Computed values

tantalum trichloride (TaCl$_3$) in C2/m, No. 12 / DFT (PBEsol) / heat of formation -1.27 eV per atom; vs measured: TaCl3 (phase not stated): formation enthalpy = -553.5 kJ/mol, or -1.434 eV/atom (298 K)